- Zr3TaSn2 in P-3m1: PET-OMat-S (machine-learned potential) mean atomic volume 21 Å³/atom
- TiCaSeO6 in P-31c: DFT (PBEsol) E − E(P312 ordering) -2.887 meV per atom